DD-r2SCAN run on C in Fd-3m, cubic, N in an interstitial position, in its lowest form at each charge finished: donor level (+1/0) above E_v = 0.70 eV, ∂(ε(+1/0) − E_VBM)/∂P = 0 meV/GPa, pressure coefficient of E_C − ε(+1/0) = 5 meV/GPa
r²SCAN run on beta-Ga2O3, C substituting for O neighboring H in an interstitial position, in its lowest form at each charge (remark: its two charges lie on unlike sites or axes; not checked against measurements) finished: transition level (+1/-1) above E_v = 1.67 eV, ∂(ε(+1/-1) − E_VBM)/∂P = 1 meV/GPa, pressure coefficient of E_C − ε(+1/-1) = 44 meV/GPa
r2SCAN+rVV10 + spin-orbit coupling run on substitutional defect Si_Ga in an unsupported GaS sheet one monolayer thick (remark: such values missed their lab check) finished: donor level (+1/0) above E_v = 2.09 eV, donor level (+1/0) below E_c = 0.71 eV, ε(+1/0) vs. vacuum = -4.40 eV, acceptor level (0/-1) above E_v = 2.39 eV, acceptor level (0/-1) below E_c = 0.41 eV, ε(0/-1) vs. vacuum = -4.10 eV
DD-r2SCAN run on wurtzite AlN, H in an interstitial position neighboring H in an interstitial position, in its lowest form at each charge (remark: the pair may not be bound; not checked against measurements) finished: transition level (0/-2) above E_v = 4.73 eV, ∂(ε(0/-2) − E_VBM)/∂P = 11 meV/GPa, pressure coefficient of E_C − ε(0/-2) = 32 meV/GPa
rev-vdW-DF2 run on C on S's site in free-standing monolayer 1T-ZrS2 (remark: the same atoms are lower as another defect; such values missed their lab check) finished: transition level (+2/0) above E_v = 0.33 eV, transition level (+2/0) below E_c = 0.80 eV, ε(+2/0) vs. vacuum = -6.26 eV, transition level (0/-2) above E_v = 0.74 eV, transition level (0/-2) below E_c = 0.40 eV, ε(0/-2) vs. vacuum = -5.86 eV
HSE run on B adatom on a freestanding 2H-MoS2 monolayer (remark: the same atoms are lower as another defect; such values missed their lab check) finished: donor level (+1/0) above E_v = 1.05 eV, donor level (+1/0) below E_c = 1.18 eV, ε(+1/0) vs. vacuum = -5.33 eV
HSE run on zincblende GaAs, Cl substituting for As (remark: spin-orbit coupling matters here, and is left out) finished: transition level (+2/0) above E_v = 1.10 eV, transition level (+2/0) below E_c = 0.25 eV
HSE run on substitutional Sb on the Se site in freestanding 2H-WSe2 monolayer (remark: such values missed their lab check) finished: donor level (+1/0) above E_v = -0.17 eV, donor level (+1/0) below E_c = 2.25 eV, ε(+1/0) vs. vacuum = -5.65 eV, acceptor level (0/-1) above E_v = 0.66 eV, acceptor level (0/-1) below E_c = 1.41 eV, ε(0/-1) vs. vacuum = -4.81 eV
HSE run on diamond cubic Si in Fd-3m, Sn on Si's site next to interstitial Si, net spin 1 μB at charge +1 and 0 μB at charge 0, in a metastable form at charge +1 (remark: one charge is never the lowest (negative U); it has rearranged away from the named sites; the pair isn't bound at some charges) finished: donor level (+1/0) above E_v = 0.69 eV, donor level (+1/0) below E_c = 0.45 eV
rev-vdW-DF2 run on pair of neighboring O vacancies in the same atomic plane of a freestanding SnO monolayer (remark: an unsure charge correction; such values missed their lab check) finished: double donor level (+2/+1) above E_v = 0.69 eV, double donor level (+2/+1) below E_c = 2.36 eV, ε(+2/+1) vs. vacuum = -4.90 eV
DD-RSH-CAM run on cubic Y2O3 in Ia-3, W on Y's site, on the 8a site with 6 O neighbours at a mean 2.28 Å (remark: spin-orbit coupling matters here, and is left out; less sure for a partly filled d or f shell; the carriers may be the host's own; a charge may not be stable; the host's gap may be too wide) finished: acceptor level (0/-1) above E_v = 6.65 eV, acceptor level (0/-1) below E_c = 0.43 eV
HSE run on InGaZnO4 in P2/m, Ir on Ga's site, with its cations ordered, net spin 1 μB at charge +3 and 0 μB at charge +2 finished: triple donor level (+3/+2) above E_v = 0.07 eV, triple donor level (+3/+2) below E_c = 2.95 eV
r2SCAN+rVV10 run on an adatom of H on free-standing monolayer SnS (puckered) (remark: such values missed their lab check) finished: transition level (+1/-1) above E_v = 0.99 eV, transition level (+1/-1) below E_c = 0.88 eV, ε(+1/-1) vs. vacuum = -3.96 eV
r2SCAN with HSE06 band edges run on B3 AlAs, Fe substituting for Al (remark: less sure for a partly filled d or f shell; this method missed its lab check) finished: acceptor level (0/-1) above E_v = 1.24 eV, acceptor level (0/-1) below E_c = 0.85 eV
DD-r2SCAN run on 4H-SiC, N in an interstitial position, in its lowest form at each charge (remark: not checked against measurements) finished: donor level (+1/0) above E_v = 0.93 eV, ∂(ε(+1/0) − E_VBM)/∂P = 6 meV/GPa, pressure coefficient of E_C − ε(+1/0) = -3 meV/GPa
r2SCAN+rVV10 on r2SCAN geometries run on interstitial La in amorphous Si3N4, mean over cells' lowest sites (remark: not checked against measurements; a learned potential made the glass; the guest binds to a flaw of the glass in some cells; charge or spin leaves the guest in some cells) finished: donor level (+1/0) above E_v = 2.53 eV
HISS run on quartz (SiO2) in P3221, trigonal, Pt in an interstitial position, net spin 1 μB at charge -1 and 0 μB at charge -2, in a metastable form at charge -1 (remark: one charge is never the lowest (negative U); this method missed its lab check) finished: double acceptor level (-1/-2) above E_v = 5.22 eV, double acceptor level (-1/-2) below E_c = 3.75 eV
DD-RSH-CAM run on α-GeSe, Sb substituting for Ge (remark: this method missed its lab check) finished: transition level (+1/-1) above E_v = 1.07 eV, transition level (+1/-1) below E_c = 0.23 eV
r2SCAN+rVV10 run on P on Se's site in free-standing monolayer 2H-MoSe2 (remark: the carrier is lower when delocalised; such values missed their lab check) finished: donor level (+1/0) above E_v = -0.41 eV, donor level (+1/0) below E_c = 1.98 eV, ε(+1/0) vs. vacuum = -5.99 eV
r²SCAN run on one Mg atom dissolved in the fluorosilicate dielectric (SiOF) with 7% F, mean over cells' lowest sites (remark: not checked against measurements; the glass is a bond-switching model) finished: transition level (+2/0) above E_v = 3.71 eV
HSE run on YAl3N4 in Cm, Ni on Al's site, an ordered alloy, on the 2a site with 4 N neighbours at a mean 1.96 Å (remark: less sure for a partly filled d or f shell; the carriers may be the host's own; a charge may not be stable; the host's gap may be too narrow; this method missed its lab check) finished: transition level (+4/+3) above E_v = 0.35 eV, transition level (+4/+3) below E_c = 3.39 eV
rev-vdW-DF2 run on Cl on S's site in free-standing monolayer MoSSe (Janus 2H) (remark: such values missed their lab check) finished: donor level (+1/0) above E_v = 1.13 eV, donor level (+1/0) below E_c = 0.48 eV, ε(+1/0) vs. vacuum = -4.73 eV, acceptor level (0/-1) above E_v = 1.83 eV, acceptor level (0/-1) below E_c = -0.22 eV, ε(0/-1) vs. vacuum = -4.03 eV
DD-RSH-CAM run on cassiterite (SnO2), Fe in an interstitial position (remark: a lower state may be missing; less sure for a partly filled d or f shell; the host's gap may be too wide; this method missed its lab check) finished: triple donor level (+3/+2) above E_v = 2.84 eV, triple donor level (+3/+2) below E_c = 1.30 eV
r2SCAN+rVV10 with HSE06 band edges run on α-GeTe in R3m, Ti on Ge's site (remark: spin-orbit coupling matters here, and is left out; less sure for a partly filled d or f shell; a charge may not be stable; this method missed its lab check) finished: double donor level (+2/+1) above E_v = 0.08 eV, double donor level (+2/+1) below E_c = 0.64 eV
HSE run on monoclinic HfO2, B substituting for O, on the 4e site with 3 Hf + 1 O neighbours at a mean 2.19 Å (remark: a charge may not be stable; the host's gap may be too narrow) finished: donor level (+1/0) above E_v = 4.50 eV, donor level (+1/0) below E_c = 1.19 eV, acceptor level (0/-1) above E_v = 4.53 eV, acceptor level (0/-1) below E_c = 1.16 eV
DD-r2SCAN run on diamond-cubic Ge, H in an interstitial position, net spin 0 μB at charge +1 and 1 μB at charge 0 (remark: one charge is never the lowest (negative U); depends on the cell's size) finished: donor level (+1/0) above E_v = 0.59 eV, donor level (+1/0) below E_c = 0.12 eV
HSE run on rutile MgF2, C substituting for F (remark: a charge may not be stable; the host's gap may be too narrow) finished: double donor level (+2/+1) above E_v = 4.23 eV, double donor level (+2/+1) below E_c = 5.24 eV, donor level (+1/0) above E_v = 4.43 eV, donor level (+1/0) below E_c = 5.04 eV, double acceptor level (-1/-2) above E_v = 9.10 eV, double acceptor level (-1/-2) below E_c = 0.37 eV
HSE run on B-Ta2O5 in C2/c, monoclinic, Mn substituting for Ta (remark: less sure for a partly filled d or f shell; the host's gap is unsure; this method missed its lab check) finished: donor level (+1/0) above E_v = 0.86 eV, donor level (+1/0) below E_c = 3.90 eV, acceptor level (0/-1) above E_v = 1.19 eV, acceptor level (0/-1) below E_c = 3.57 eV, double acceptor level (-1/-2) above E_v = 2.39 eV, double acceptor level (-1/-2) below E_c = 2.37 eV
rev-vdW-DF2 run on Zr-for-Se substitution in a freestanding 1T-phase ZrSe2 monolayer (remark: a shallow level, mostly set by the cell's size; depends on the cell's size; the same atoms are lower as another defect; such values missed their lab check) finished: donor level (+1/0) above E_v = 0.33 eV, donor level (+1/0) below E_c = 0.13 eV, ε(+1/0) vs. vacuum = -5.43 eV
HSE run on isolated O adatom on a free-standing β-As monolayer (remark: an unsure charge correction; such values missed their lab check) finished: transition level (0/-2) above E_v = 2.80 eV, transition level (0/-2) below E_c = -0.53 eV, ε(0/-2) vs. vacuum = -3.06 eV
HSE run on Mn on S's site in free-standing monolayer 2H-WS2 (remark: such values missed their lab check) finished: donor level (+1/0) above E_v = 0.31 eV, donor level (+1/0) below E_c = 2.05 eV, ε(+1/0) vs. vacuum = -5.80 eV, acceptor level (0/-1) above E_v = 2.20 eV, acceptor level (0/-1) below E_c = 0.16 eV, ε(0/-1) vs. vacuum = -3.92 eV
r2SCAN+rVV10 run on Cu on Mo's site in free-standing monolayer 2H-MoTe2 (remark: such values missed their lab check) finished: acceptor level (0/-1) above E_v = 0.76 eV, acceptor level (0/-1) below E_c = 0.41 eV, ε(0/-1) vs. vacuum = -4.31 eV, double acceptor level (-1/-2) above E_v = 1.35 eV, double acceptor level (-1/-2) below E_c = -0.18 eV, ε(-1/-2) vs. vacuum = -3.72 eV